Simulation summary

Task: estimate the PBEsol result for the polar Pca2₁ phase of ZrO2 with 12.5 cat.% Sc and 6.25 cat.% W (stress-free, one quasi-random Zr26Sc4W2O64 cell, uniform polarization reversal with the polar and spacer layers swapping roles) (remark: the same calculation in r2SCAN+rVV10 missed its lab check; another path to the same state is lower; real films switch at far lower fields).
Answer: E_c (intrinsic, max. path slope, forward) 8.9 MV/cm and homogeneous-switching coercive field from the path's steepest slope, backward 11.6 MV/cm

Task: estimate the r²SCAN result for the polar Pca2₁ phase of HfO2 with 6.25 cat.% Ba and 6.25 cat.% W (stress-free, one quasi-random Hf28Ba2W2O64 cell, uniform polarization reversal with the polar and spacer layers swapping roles) (remark: the same calculation in r2SCAN+rVV10 missed its lab check; another path to the same state is lower; real films switch at far lower fields).
Answer: E_c (intrinsic, max. path slope, forward) 5.7 MV/cm and homogeneous-switching coercive field from the path's steepest slope, backward 7.6 MV/cm

Q: What does r2SCAN+rVV10 give for polar orthorhombic (Pca21) Hf0.5Zr0.5O2 ((011) film at -2% biaxial strain, one quasi-random Hf16Zr16O64 cell, uniform polarization reversal with oxygen crossing the cation planes, through Pbcm) (remark: this method missed its lab check; real films switch at far lower fields)?
A: The E_c (intrinsic, max. path slope, forward) is 18.6 MV/cm and the homogeneous-switching coercive field from the path's steepest slope, backward is 18.2 MV/cm.

Q: What does r²SCAN give for wurtzite GaN with Be on 8.33% of the cation sites and Sn on 8.33% of the cation sites (stress-free, one quasi-random Ga40Be4Sn4N48 cell, uniform polarization reversal through the layered hexagonal structure) (remark: the same calculation in r2SCAN+rVV10 missed its lab check; real films switch at far lower fields)?
A: The E_c (intrinsic, max. path slope, forward) is 34.1 MV/cm and the homogeneous-switching coercive field from the path's steepest slope, backward is 33.8 MV/cm.

Q: What does r2SCAN+rVV10 give for Zn-Ti co-doped wurtzite GaN with 8.33% Zn and 8.33% Ti on the cation sites ((0001) film at 0% biaxial strain, one quasi-random Ga40Zn4Ti4N48 cell, uniform polarization reversal through the layered hexagonal structure) (remark: this method missed its lab check; real films switch at far lower fields)?
A: The E_c (intrinsic, max. path slope, forward) is 37.5 MV/cm and the homogeneous-switching coercive field from the path's steepest slope, backward is 36.8 MV/cm.

Q: What does r2SCAN+rVV10 give for HfO2 (polar orthorhombic Pca2₁) doped with In on 6.25% of the cation sublattice and charge-balanced by vacancies on 1.56% of O sites ((001) film at -2% biaxial strain, one quasi-random Hf30In2O63 cell, uniform polarization reversal with the polar and spacer layers swapping roles) (remark: this method missed its lab check; real films switch at far lower fields)?
A: The E_c (intrinsic, max. path slope, forward) is 16.2 MV/cm and the homogeneous-switching coercive field from the path's steepest slope, backward is 14.8 MV/cm.

Q: What does r²SCAN give for ZrO2 (polar orthorhombic Pca2₁) doped with Ba on 6.25% of the cation sublattice and charge-balanced by vacancies on 3.12% of O sites ((111) film at -2% biaxial strain, one quasi-random Zr30Ba2O62 cell, uniform polarization reversal with oxygen crossing the cation planes, through Pbcm) (remark: the same calculation in r2SCAN+rVV10 missed its lab check; real films switch at far lower fields)?
A: The E_c (intrinsic, max. path slope, forward) is 13.8 MV/cm and the homogeneous-switching coercive field from the path's steepest slope, backward is 15.9 MV/cm.

Q: What does r2SCAN+rVV10 give for the polar Pca2₁ phase of HfO2 with 6.25 cat.% Ce ((001) film at +3% biaxial strain, one quasi-random Hf30Ce2O64 cell, uniform polarization reversal with the polar and spacer layers swapping roles) (remark: this method missed its lab check; the path passes a structure below both polar states; real films switch at far lower fields)?
A: The E_c (intrinsic, max. path slope, forward) is 23.7 MV/cm and the homogeneous-switching coercive field from the path's steepest slope, backward is 27.2 MV/cm.